| compound | system | theory | remark | result |
|---|---|---|---|---|
| amorphous In-Ga-Zn oxide (In:Ga:Zn = 1:4:1) | Ga atom (bonded to 5 O at 1.82 to 2.09 Å), defect-free, quenched sample 4 | LAK on r2SCAN geometries | such values missed their lab check; a learned potential made the glass | C_Q(⁷¹Ga) 20.0 MHz |
| a-Ga-Zn-O (cation ratio Ga:Zn = 5:1) | Ga atom (bonded to 4 O and 1 H; to 5 O without the defect; 2.02 Å from the defect) at an O vacancy holding one H (charge +1; as H on metal; the missing O was bonded to 3 Ga; nearest metals Ga at 1.9 Å, Ga at 2.0 Å, Ga at 2.1 Å, Ga at 3.0 Å and Ga at 3.5 Å) | r2SCAN | such values missed their lab check; a learned potential made the glass | C_Q(⁷¹Ga) -21.0 MHz; electric field gradient asymmetry parameter 0.83 |
| Ga2O3 in the amorphous phase | Ga atom (bonded to 4 O at 1.83 to 1.87 Å) (the lower in coupling of 2 such), quenched sample no. 6, free of defects | LAK on r2SCAN geometries | such values missed their lab check; a learned potential made the glass | C_Q(⁷¹Ga) -13.4 MHz |
| a-In-Ga-O (cation ratio In:Ga = 1:2) | Ga atom (bonded to 4 O; 2.33 Å from the defect) at interstitial H (charge -1; as a hydroxyl; nearest metals Ga at 2.3 Å, Ga at 2.4 Å, Ga at 2.6 Å, Ga at 3.0 Å and In at 3.3 Å) | HSE06 on r2SCAN geometries | such values missed their lab check; a learned potential made the glass; metals trap two of the electrons, and in HSE06 such forms are almost never as stable as charge +1 | C_Q(⁷¹Ga) -19.7 MHz |
| a-Ga-Zn-O (cation ratio Ga:Zn = 1:2) | Ga atom (bonded to 5 O; 3.69 Å from the defect) at interstitial H (charge -1; as H on metal; nearest metals Zn at 1.7 Å, Zn at 1.7 Å, Zn at 2.6 Å, Ga at 2.7 Å and Zn at 2.7 Å) | LAK on r2SCAN geometries | such values missed their lab check; a learned potential made the glass; usually not the lowest form at this charge | C_Q(⁷¹Ga) -23.5 MHz |
| a-In-Ga-O (cation ratio In:Ga = 1:5) | Ga atom (bonded to 4 O at 1.83 to 1.88 Å) (the lower in coupling of 2 such), quenched sample no. 5, free of defects | r2SCAN with semicore states | such values missed their lab check; a learned potential made the glass | C_Q(⁷¹Ga) -17.3 MHz |
| non-crystalline In–Ga–Zn oxide with [In]:[Ga]:[Zn] = 3:2:1 | Ga atom (bonded to 4 O; 3.99 Å from the defect) at an O vacancy (charge 0; the missing O was bonded to 2 In, 1 Ga and 1 Zn; nearest metals In at 1.7 Å, Ga at 1.8 Å, Zn at 2.2 Å, In at 2.4 Å and In at 3.4 Å) | LAK on r2SCAN geometries | such values missed their lab check; a learned potential made the glass | C_Q(⁷¹Ga) 11.2 MHz |
| non-crystalline In–Ga–Zn oxide with [In]:[Ga]:[Zn] = 2:3:1 | Ga atom (bonded to 4 O; to 5 O without the defect; 2.37 Å from the defect) at an O vacancy (charge +2; the missing O was bonded to 2 In and 2 Ga; nearest metals Ga at 2.1 Å, In at 2.3 Å, Ga at 2.4 Å, In at 2.7 Å and Ga at 3.3 Å) | HSE06 on r2SCAN geometries | such values missed their lab check; a learned potential made the glass | C_Q(⁷¹Ga) -21.1 MHz |
| a-In-Ga-O (cation ratio In:Ga = 1:1) | Ga atom (bonded to 5 O; 3.99 Å from the defect) at an O vacancy (charge 0; the missing O was bonded to 3 In and 1 Ga; nearest metals In at 1.7 Å, In at 2.0 Å, In at 2.4 Å, Ga at 2.4 Å and Ga at 3.4 Å) | r2SCAN | such values missed their lab check; a learned potential made the glass | C_Q(⁷¹Ga) -15.9 MHz; electric field gradient asymmetry parameter 0.43 |
| non-crystalline In–Ga–Zn oxide with [In]:[Ga]:[Zn] = 2:1:3 | Ga atom (bonded to 4 O at 1.80 to 1.90 Å), quenched sample no. 5, free of defects | r2SCAN with semicore states | such values missed their lab check; a learned potential made the glass | C_Q(⁷¹Ga) 20.3 MHz |
| a-Ga-Zn-O (cation ratio Ga:Zn = 2:1) | Ga atom (bonded to 5 O; 3.67 Å from the defect) at an O vacancy (charge +2; the missing O was bonded to 2 Ga and 1 Zn; nearest metals Ga at 2.0 Å, Ga at 2.3 Å, Zn at 2.5 Å, Ga at 3.1 Å and Ga at 3.4 Å) | HSE06 on r2SCAN geometries | such values missed their lab check; a learned potential made the glass; includes a lasting rearrangement of the glass | C_Q(⁷¹Ga) -11.4 MHz |
| non-crystalline In–Ga–Zn oxide with [In]:[Ga]:[Zn] = 1:2:1 | Ga atom (bonded to 4 O; 3.93 Å from the defect) at interstitial H (charge +1; as a hydroxyl; nearest metals Ga at 2.4 Å, Ga at 2.5 Å, In at 2.6 Å, Ga at 2.7 Å and In at 3.0 Å) | HSE06 on r2SCAN geometries | such values missed their lab check; a learned potential made the glass | C_Q(⁷¹Ga) 15.1 MHz |
| a-In-Ga-O (cation ratio In:Ga = 2:1) | Ga atom (bonded to 5 O; 3.47 Å from the defect) at an O vacancy (charge +2; the missing O was bonded to 2 In and 1 Ga; nearest metals Ga at 2.6 Å, In at 2.6 Å, In at 2.8 Å, In at 3.2 Å and In at 3.4 Å) | HSE06 on r2SCAN geometries | such values missed their lab check; a learned potential made the glass; includes a lasting rearrangement of the glass | C_Q(⁷¹Ga) -14.1 MHz |
| non-crystalline In–Ga–Zn oxide with [In]:[Ga]:[Zn] = 5:1:3 | Ga atom (bonded to 4 O; 3.57 Å from the defect) at an O vacancy with one H 2.5 Å away (charge -1; as H on metal; the missing O was bonded to 2 In, 1 Ga and 1 Zn; the metals nearest to the vacant site are In at 1.8 Å, In at 1.9 Å, In at 2.7 Å, In at 3.3 Å and Ga at 3.6 Å) | HSE06 on r2SCAN geometries | such values missed their lab check; a learned potential made the glass; it may ionize in a larger cell; metals trap two of the electrons, and in HSE06 such forms are almost never as stable as charge +1 | C_Q(⁷¹Ga) 14.4 MHz |
| amorphous In-Ga-Zn oxide (In:Ga:Zn = 1:3:6) | Ga atom (bonded to 5 O; 3.74 Å from the defect) at an O vacancy holding one H (charge +1; as H on metal; the missing O was bonded to 2 Ga and 1 Zn; nearest metals Ga at 1.8 Å, Ga at 1.8 Å, Zn at 2.6 Å, Zn at 3.2 Å and Ga at 3.4 Å) | r2SCAN | such values missed their lab check; a learned potential made the glass | C_Q(⁷¹Ga) -17.2 MHz; electric field gradient asymmetry parameter 0.40 |
| amorphous In-Ga-Zn oxide (In:Ga:Zn = 10:1:1) | Ga atom (bonded to 4 O at 1.83 to 1.87 Å), defect-free, quenched sample 7 | LAK on r2SCAN geometries | such values missed their lab check; a learned potential made the glass | C_Q(⁷¹Ga) -10.6 MHz |
| a-Ga-Zn-O (cation ratio Ga:Zn = 1:1) | Ga atom (bonded to 4 O; 2.62 Å from the defect) at interstitial H (charge -1; as a hydroxyl; nearest metals Zn at 2.5 Å, Ga at 2.6 Å, Ga at 2.6 Å, Zn at 2.7 Å and Zn at 2.9 Å) | HSE06 on r2SCAN geometries | such values missed their lab check; a learned potential made the glass; metals trap two of the electrons | C_Q(⁷¹Ga) -17.6 MHz |
| amorphous In-Ga-Zn oxide (In:Ga:Zn = 3:1:2) | Ga atom (bonded to 4 O; to 5 O without the defect; 1.96 Å from the defect) at an O vacancy (charge +2; the missing O was bonded to 2 In, 1 Ga and 1 Zn; nearest metals In at 1.9 Å, Ga at 2.0 Å, In at 2.6 Å, In at 2.9 Å and Zn at 3.2 Å) | r2SCAN | such values missed their lab check; a learned potential made the glass; includes a lasting rearrangement of the glass | C_Q(⁷¹Ga) 19.8 MHz; electric field gradient asymmetry parameter 0.74 |
| non-crystalline In–Ga–Zn oxide with [In]:[Ga]:[Zn] = 1:1:2 | Ga atom (bonded to 4 O; to 5 O without the defect; 2.48 Å from the defect) at an O vacancy (charge 0; the missing O was bonded to 1 In, 1 Ga and 2 Zn; nearest metals Zn at 1.8 Å, In at 1.9 Å, Zn at 1.9 Å, Ga at 2.5 Å and Zn at 3.4 Å) | LAK on r2SCAN geometries | such values missed their lab check; a learned potential made the glass | C_Q(⁷¹Ga) -18.5 MHz |